Computed values

PBEsol gives BaHfO6SrZr (space group Pmmm) (uniaxial strain ∥ [001]: +0.5%) a maximum first-shell O–neighbour separation r_max of 2.082 angstrom and an average lateral strain of -0.133 %.
PBEsol gives O6Ti3V (space group Pm) (uniaxial strain ∥ [010]: -2%) a maximum first-shell O–neighbour separation r_max of 2.146 angstrom and an average lateral strain of 0.564 %.
PBE gives GeSiO4 (space group C2) (-0.75% biaxial strain in the (001) plane) a maximum first-shell O–neighbour separation r_max of 1.757 angstrom and a lattice strain perpendicular to the (001) planes of 0.187 %.
PBEsol gives NbO4V (space group Cmmm) (biaxially strained by +1% in the (010) plane) a maximum first-shell O–neighbour separation r_max of 2.010 angstrom and a lattice strain perpendicular to the (010) planes of -0.472 %.
PBE gives monoclinic zirconium molybdate (space group C2/c) (biaxially strained by +3% in the (010) plane) a maximum first-shell O–neighbour separation r_max of 2.495 angstrom and a lattice strain perpendicular to the (010) planes of -3.427 %.
PBEsol predicts that Hf2ZrTiO8 (space group Pm) (-2.4% biaxial strain in the (001) plane) has a maximum first-shell O–neighbour separation r_max of 2.420 angstrom and a lattice strain perpendicular to the (001) planes of 2.112 %.
PBEsol predicts that HfSnO4 (space group Cmmm) (-1% uniaxial strain along [010]) has a maximum first-shell O–neighbour separation r_max of 2.074 angstrom and an average lateral strain of 0.120 %.
LDA gives Mg7ZnO8 (space group Cmmm) (-1.5% uniaxial strain along [100]) a maximum first-shell O–neighbour separation r_max of 2.099 angstrom and an average lateral strain of 0.309 %.
r2SCAN predicts that tantalum pentoxide (space group Cmmm) (biaxially strained by -0.5% in the (100) plane) has a maximum first-shell O–neighbour separation r_max of 2.198 angstrom and a lattice strain perpendicular to the (100) planes of 0.347 %.
PBEsol predicts that GdTaO4 (space group P2/c) (+3% biaxial strain in the (100) plane) has a maximum first-shell O–neighbour separation r_max of 2.004 angstrom and a lattice strain perpendicular to the (100) planes of -2.210 %.
PBE gives silica (space group C2) (external pressure of 10 GPa) a maximum first-shell O–neighbour separation r_max of 1.654 angstrom and a change in cell volume of -23.16 %.
PBEsol predicts that Ba2O9SrTi3 (space group Cmmm) has a maximum first-shell O–neighbour separation r_max of 1.997 angstrom.
rev-vdW-DF2 gives F2OSn2 (space group C2/m) (biaxially strained by -1.6% in the (100) plane) a maximum first-shell O–neighbour separation r_max of 2.123 angstrom and a lattice strain perpendicular to the (100) planes of 1.325 %.
PBE predicts that brownmillerite In2O5Sr2 (space group Ima2) (uniaxial strain ∥ [001]: -3%) has a maximum first-shell O–neighbour separation r_max of 2.135 angstrom and an average lateral strain of 0.868 %.
PBEsol gives ordered Sn0.5Si0.5O2 (space group Cmmm) (biaxially strained by -1% in the (010) plane) a maximum first-shell O–neighbour separation r_max of 2.287 angstrom and a lattice strain perpendicular to the (010) planes of 0.233 %.
PBEsol predicts that orthorhombic chromium vanadate (space group Cmcm) (remark: not the ground state) has a maximum first-shell O–neighbour separation r_max of 1.981 angstrom.
r2SCAN gives ordered Hf0.5Zr0.5O2 (space group Pc) (biaxially strained by -1.5% in the (001) plane) a maximum first-shell O–neighbour separation r_max of 2.248 angstrom and a lattice strain perpendicular to the (001) planes of 0.971 %.
r2SCAN gives barium peroxide (space group Pnma) (external pressure of 3 GPa) a maximum first-shell O–neighbour separation r_max of 1.463 angstrom and a change in cell volume of -3.931 %.
PBEsol gives Al2NbO8Ta (space group Cm) (uniaxial strain ∥ [100]: +3%) a maximum first-shell O–neighbour separation r_max of 2.000 angstrom and an average lateral strain of -0.911 %.